Calculated properties

HSE06 hybrid DFT run on nitrogen dangling bond with two Ga neighbours and one Al neighbour plus an added F atom, near the interface of Si3N4 grown on the polar faces of Al0.25Ga0.75N, 1.1 Å deep in Al0.25Ga0.75N, interface 2, N-face (000-1) Al0.25Ga0.75N/Si3N4 (remark: one site in one model; the site was built around H, so may be tight; a lower structure may be missing; the passivant doesn't stay bonded at the defect; the defect moves or rebonds away from this site; its depth differs with its charge; not checked against measurements) finished: binding energy (positive if bound) relative to interstitial F 6.0 Å into the Al0.25Ga0.75N (Fermi level at mid-gap of Al0.25Ga0.75N) = 1.75 eV, binding energy (positive if bound) relative to interstitial F 6.0 Å into the Al0.25Ga0.75N (Fermi level at the CBM of Al0.25Ga0.75N) = 1.46 eV
LAK on r2SCAN geometries run on amorphous indium gallium zinc oxide with an atomic ratio of In:Ga:Zn = 2:1:1, Zn atom (neighbours O at 1.90, 1.92 and 2.15 Å; H at 1.70 Å; nearest metal In at 2.88 Å; 1.7 Å from the defect) at an O vacancy holding one H (charge -1; as H on metal; the missing O was bonded to 3 In and 1 Zn; nearest metals Zn at 1.7 Å, In at 1.9 Å, In at 2.0 Å, In at 2.4 Å and Ga at 3.7 Å) (remark: such values missed their lab check; a learned potential made the glass; it may ionize in a larger cell; metals trap two of the electrons, and in HSE06 such forms are almost never as stable as charge +1) finished: quadrupole coupling C_Q of ⁶⁷Zn = 30.7 MHz, field-gradient asymmetry η = 0.68